DFT results

DFT-r2SCAN run on cubic dysprosium monosulfide [Fm-3m, cubic] finished: mass per unit volume = 7.76 g/cm^3, density of states at the Fermi level = 0.42 per eV per atom
r²SCAN+D4 run on Hg2TaOF5 [Amm2] finished: mass per unit volume = 6.89 g/cm^3, energy above the convex hull of competing phases = 10 meV atom⁻¹
r²SCAN+rVV10 run on monoclinic Ca4Cl5Sb [C2/m, monoclinic] finished: mass per unit volume = 2.62 g/cm^3, energy above the convex hull of competing phases = 68 meV atom⁻¹, crystal binding energy relative to isolated atoms = 4.18 eV atom⁻¹
DFT-r2SCAN run on tetragonal LaPd3 [I4/mmm, tetragonal] finished: mass per unit volume = 10.08 g/cm^3, crystal binding energy relative to isolated atoms = 4.76 eV atom⁻¹, density of states at the Fermi level = 0.66 per eV per atom
DFT-r2SCAN run on orthorhombic AsNbSe [Immm, orthorhombic] finished: mass per unit volume = 7.17 g/cm^3, energy above the convex hull of competing phases = 99 meV atom⁻¹, crystal binding energy relative to isolated atoms = 4.65 eV atom⁻¹, density of states at the Fermi level = 0.51 per eV per atom
r²SCAN+U run on rhombohedral FeGd2MgO6 [R-3, rhombohedral] finished: mass per unit volume = 7.48 g/cm^3, energy above the convex hull of competing phases = 70 meV atom⁻¹
DFT-r2SCAN run on orthorhombic Al2Mn3Th [Cmmm, orthorhombic] finished: mass per unit volume = 6.92 g/cm^3, energy above the convex hull of competing phases = -16 meV atom⁻¹, crystal binding energy relative to isolated atoms = 4.10 eV atom⁻¹, density of states at the Fermi level = 0.76 per eV per atom
DFT-r2SCAN run on KNd2CuS4 [Cmcm] finished: mass per unit volume = 4.37 g/cm^3, energy above the convex hull of competing phases = -12 meV atom⁻¹
DFT-r2SCAN run on orthorhombic FeSbTa [Pnma, orthorhombic] finished: mass per unit volume = 11.68 g/cm^3, energy above the convex hull of competing phases = 347 meV atom⁻¹, crystal binding energy relative to isolated atoms = 4.90 eV atom⁻¹, density of states at the Fermi level = 0.48 per eV per atom
DFT-r2SCAN run on hexagonal MoP2Tc [P-6m2, hexagonal] finished: mass per unit volume = 7.50 g/cm^3, energy above the convex hull of competing phases = 41 meV atom⁻¹, crystal binding energy relative to isolated atoms = 5.30 eV atom⁻¹, density of states at the Fermi level = 0.36 per eV per atom
DFT-r2SCAN run on tetragonal Bi2CdO9Ta2 [I4/mmm, tetragonal] finished: mass per unit volume = 9.28 g/cm^3, energy above the convex hull of competing phases = 87 meV atom⁻¹, crystal binding energy relative to isolated atoms = 5.55 eV atom⁻¹
DFT-r2SCAN run on hexagonal ordered CoSb0.5As0.5 [P-6m2, hexagonal] finished: mass per unit volume = 8.69 g/cm^3, energy above the convex hull of competing phases = 112 meV atom⁻¹, crystal binding energy relative to isolated atoms = 3.76 eV atom⁻¹, density of states at the Fermi level = 0.60 per eV per atom